| Compound | Space group | Case | Functional | Remark | Result |
|---|---|---|---|---|---|
| Sc₆ZnS₂ | P-62m | P-62m-ordered, unlike-pair fraction 0% | DFT-r2SCAN | - | average volume per atom 19 Å³ per atom |
| La4BiS7 | P-4m2 | at 2 GPa | DFT-r2SCAN | - | cell length a 4.081 Å; c 17.01 Å; ρ 5.798 g cm⁻³; mean nearest-neighbour distance 2.892 Å; minimum distance from Bi to its nearest neighbors 2.885 Å; first-shell Bi bond distance (max.) 2.885 Å |
| CaCoRuGe2 | I-4m2 | +2.4% uniaxial strain along [001] | MACE-MPA-0 (machine-learned potential) | - | average volume per atom 18 Å³ per atom |
| In₂Ga₃As₂Sb₃ | R3m | -0.8% (0001) biaxial strain | DFT-PBEsol | - | ΔE vs. the undeformed cell 1.374 meV atom⁻¹; mean in-plane stress (negative in compression) -0.908 GPa |
| WAl2 | P6422 | at 6 GPa | DFT-r2SCAN | - | calculated Eg 0.0 eV |
| Al₄S₄SeTe | C2/m | - | DFT (LDA) | - | mh* (harmonic average over directions) 0.952 mₑ |
| Cs₂Sr₂AsSb | P4mm | - | DFT-HSE06 | doubtful: it includes the strain energy of another functional's geometry | E_form -0.9 eV/atom |
| Nb₃MnO₆ | P6₃22 | - | DFT-r2SCAN | - | ρ 5.869 g cm⁻³; mean nearest-neighbour distance 2.101 Å; cell length a 5.075 Å; c 10.90 Å; average Mn-site bond length (6 nearest neighbors) 2.181 Å |